hydroxylated (101) face of α-cristobalite SiO₂ with 4.9 OH nm⁻² present as single silanols, band of the antisymmetric Si-O stretch of O bonded to two Si (one mode per cell) at the reacting site after the step O-H* + Si(nPr)(OMe)3 → O-Si(OMe)3* + C3H8, simulation cell of 1.6 nm²
functional: DFT-PBEsol
remark: such values missed their lab check in r2SCAN+rVV10; the product may have lower forms
band position (harmonic approximation): 1132 1/cm

clean Ru(0001), band of the antisymmetric N-C stretch of CH3 bonded to N (mixed with the rock of CH3 bonded to N; the higher in wavenumber of 2 such; 4 modes per cell) at the reacting site after the step Hf(NMe2)4 → Hf(NMe2)3* + NMe2*, simulation cell of 1.0 nm²
functional: r²SCAN+rVV10
remark: such values missed their lab check in r2SCAN+rVV10; the product may have lower forms
harmonic freq. (intensity-weighted avg.): 1166 1/cm

clean Pt(111), band of the symmetric Mo-Cl stretch of Cl bonded to Mo (one mode per cell) at the reacting site after the step MoO2Cl2 → MoOCl2* + O*, simulation cell of 1.1 nm²
functional: rev-vdW-DF2
remark: such values missed their lab check in r2SCAN+rVV10; the product may have lower forms
band position (harmonic approximation): 355 1/cm

HfO₂(001) (monoclinic, hydroxylated, 7.6 bridging OH/nm²), band of the O-H stretch of hydrogen-bonded OH bonded to two Hf (the higher in wavenumber of 2 such; one mode per cell) at the reacting site after the step O-H* + (O)2HfCl2* → (O)3HfCl* + HCl (earlier: HfCl4 binds at O-H and loses Cl as HCl, then the grafted group loses Cl as HCl to another O-H; one surface proton had also moved), simulation cell of 1.1 nm²
functional: r²SCAN+rVV10
remark: such values missed their lab check in r2SCAN+rVV10; the product may have lower forms
band position (harmonic approximation): 3487 1/cm
harmonic frequency with H replaced by D: 2538 1/cm

zinc-blende gallium(III) phosphide, N at the P position paired with a vacancy on the P sublattice, charge +1, C1 symmetry, local vibrational mode: the highest of 3, mainly a stretch of Ga-N
functional: DFT-r2SCAN
harmonic wavenumber ν̃: 548 1/cm
ω_harm (64-site cell, 1 k-point): 561 1/cm
harmonic LVM frequency (defect nitrogen as ¹⁵N instead of ¹⁴N): 531 1/cm

Si(100)-(2×1), with one NH2 and one H on each dimer, and every NH2 on the same side of the row, band of the symmetric N-H stretch of NH2 bonded to Hf and Si (one mode per cell) at the reacting site after the step N-H* + Hf(NEtMe)4 → N-Hf(NEtMe)3* + HNEtMe, 1.2 nm² cell
functional: r²SCAN+rVV10
remark: the product may have lower forms
band position (harmonic approximation): 3391 1/cm
fundamental frequency in the Morse oscillator model: 3230 1/cm
harmonic frequency with H replaced by D: 2453 1/cm

wurtzite AlN (P63mc), B on Al's site next to Mg on Al's site, charge 0, Cs symmetry, local vibrational mode: the 3rd highest of 3, mostly of atoms other than the defect's B, in a phonon gap
functional: DFT-r2SCAN
remark: its lab check passed, but had no case like this
harmonic wavenumber ν̃: 606 1/cm
harmonic LVM frequency for ¹⁰B instead of ¹¹B at the defect B site: 607 1/cm

clean Al(111), band of the rock of CH3 bonded to N (mixed with the umbrella of CH3 bonded to Si; the highest in wavenumber of 3 such; one mode per cell) at the reacting site after the step SiMe3* → SiMe2* + Me* (earlier: SiMe3(NMe2) dissociates at its bond to NMe2), simulation cell of 1.1 nm²
functional: rev-vdW-DF2
remark: such values missed their lab check in r2SCAN+rVV10; the product may have lower forms
band position (harmonic approximation): 1190 1/cm

pristine α-Al₂O₃(0001), band of the antisymmetric C-H stretch of CH3 bonded to Si (mixed with the antisymmetric C-H stretch of CH3 bonded to N; 4 modes per cell) at the reacting site after the step SiMe2(NMe2)2 → SiMe2(NMe2)* + NMe2*, simulation cell of 1.4 nm²
functional: DFT-PBEsol
remark: such values missed their lab check in r2SCAN+rVV10; other bonds also changed, which the equation doesn't show; the product may have lower forms
harmonic freq. (intensity-weighted avg.): 3002 1/cm

bare InAs(110) surface with no adsorbates, band of the In-Cl stretch of Cl bonded to In (one mode per cell) at the reacting site after the step HfCl4 → HfCl3* + Cl*, simulation cell of 1.6 nm²
functional: DFT-PBEsol
remark: the product may have lower forms
band position (harmonic approximation): 310 1/cm

H-terminated diamond(111) (one H per surface C atom), band of the rock of CH3 bonded to N (mixed with the antisymmetric Hf-N stretch of N bonded to two C and Hf; the 4th highest in wavenumber of 4 such; 3 modes per cell) at the reacting site after the step C-H* + Hf(NMe2)4 → C-Hf(NMe2)3* + HNMe2, simulation cell of 0.9 nm²
functional: r²SCAN+rVV10
remark: the product may have lower forms
harmonic freq. (intensity-weighted avg.): 536 1/cm
harmonic frequency with H replaced by D: 470 1/cm

OH-terminated amorphous InGaZnO₄ (6.9 OH nm⁻²), band of the O-H stretch of OH bonded to Ga (one mode per cell) at the reacting site before the step O-Si(SiCl3)Cl2* + H2O → O-Si(SiCl3)Cl(OH)* + HCl (earlier: Si2Cl6 binds at O-H and loses Cl as HCl; SiCl3 = trichlorosilyl), simulation cell of 1.2 nm²
functional: r²SCAN+rVV10
remark: such values missed their lab check in r2SCAN+rVV10; one small patch, and a learned potential made the glass
band position (harmonic approximation): 3793 1/cm
fundamental frequency in the Morse oscillator model: 3607 1/cm
harmonic frequency with H replaced by D: 2762 1/cm

hexagonal lanthana (P-3m1), Si at the La position paired with Sr at the La position, charge 0, C1 but nearly Cs symmetry, local vibrational mode: the highest of 4, mainly a stretch of O-Si
functional: HSE06 at r²SCAN's lattice
remark: its lab check passed, but had no case like this
harmonic wavenumber ν̃: 876 1/cm

zinc-blende indium(III) phosphide (F-43m), Se at the P position paired with a H interstitial defect, charge 0, C3v symmetry, further mode above the host's phonon bands: the 3rd highest of 3, largest on a P with 4 In and 1 H as neighbours
functional: DFT-r2SCAN
harmonic wavenumber ν̃: 352 1/cm

clean Rh(111), band of the antisymmetric N-H stretch of NH2 bonded to two Rh (2 modes per cell) at the reacting site after the step N2H4 → NH2* + NH2* (N2H4 dissociates at its N-N bond), simulation cell of 1.0 nm²
functional: rev-vdW-DF2
remark: such values missed their lab check in r2SCAN+rVV10; the product may have lower forms
harmonic freq. (intensity-weighted avg.): 3392 1/cm

zinc-blende GaSb (F-43m), Si on Sb's site, charge -1, Td symmetry, local vibrational mode: the only one, 3-fold degenerate
functional: DFT-r2SCAN
harmonic wavenumber ν̃: 354 1/cm
ω_harm (64-site cell, 1 k-point): 359 1/cm
wavenumber ν̃ in the harmonic approximation (Si-30 replacing Si-28 on the defect's Si site): 345 1/cm